Simulation summary

HSE06, with the vacuum from r²SCAN+rVV10 gives the (100) surface plane of barium tungsten sulfide BaWS₄ (I4̄) an ionisation energy by HSE06 at the most stable face of 6.69 eV and an electron affinity by HSE06 of 4.27 eV.
DFT (PBE) gives the (0001) surface of YZrRe4 (P-3m1) a work function of 2.62 eV.
r²SCAN+rVV10 gives NaN3 (R-3m) a formation energy of -0.17 eV/atom. Experimentally, it has a formation enthalpy of 21.3 kJ/mol (298 K).
VASP (PBEsol) gives GaP with 37% GaAs, doped with 10^19.15 cm⁻³ Be, grown at 600 °C with anion share 0.7 a log10 of the holes per cm³ of 19.15, an acceptor level of 0.0322 eV and a supersaturation of -0.276 eV.
r²SCAN+rVV10 gives the cesium ruthenium phosphide CsRu₂P₂ (Amm2) a calculated band gap of 0.00 eV.
r²SCAN+rVV10 gives the (101) surface of FeSi4P4 (P1) a semilocal electron affinity of 4.16 eV and a semilocal ionisation energy of 5.44 eV.
VASP (PBEsol) gives ZnTe–CdTe alloy (10% CdTe) doped with P to 10^20 cm⁻³, grown at 650 °C, anion share 0.4 and a hydrogen partial pressure of 10^−1 bar, with a post-growth anneal at 400 °C a log10 of the holes per cm³ of 20.00, an acceptor level of 0.0452 eV, a log10 of the compensating charge per cm³ of 13.46 and a supersaturation of 0.165 eV.
DFT (PBE) gives the (010) surface plane of marcasite-type RuSb₂ a surface energy of 1.08 J/m2.
r2SCAN meta-GGA gives the magnesium iridium selenide MgIr₂Se₄ (Fd3̄m) a net magnetic moment of 0.00 μB/atom.
r²SCAN+D4 gives SiNI (Pca2₁) a volume of 21.2 Å³/atom.
DFT (PBE) gives AcPt (Pm-3m) a formation energy of -0.99 eV/atom.
DFT-LDA predicts that the aluminum molybdenum rhenium oxide AlMoReO₈ (P3m1) has a net magnetic moment of 0.00 μB/atom.